DFT results

Task: estimate the r²SCAN+rVV10 result for Cr(CO)6 on Ru(0001)-(1×1)-H with H in fcc hollow sites (molecular adsorption, coverage 0.99 nm⁻²).
Answer: closest-contact distance between adsorbate O and surface Ru atoms not bonded to each other 3.54 angstrom